First-principles data

* defect complex of an oxygen vacancy and an added sulfur atom near the a-Al₂O₃/a-InGaZn₄O₇ heterointerface, 0.1 Å from interface 1 on the amorphous Al₂O₃ side: hybrid DFT (HSE06) (remark: one site in one model; the glass itself may hold the carrier; the defect moves or rebonds away from this site; includes a wider rearrangement of the stack; its depth differs with its charge; this method missed its lab check) E_t − E_v (+2/0), a-InGaZn₄O₇ 1.53 eV